Si self-diffusion along the Σ19 (331)[1-10] symmetric tilt grain boundary in diamond-cubic Si, charge 0; DFT (r2SCAN) (remark: not checked against measurements); Si self-interstitial migration energy along [1-10]: 0.27 eV; Si self-interstitial migration energy along [11-6]: 1.41 eV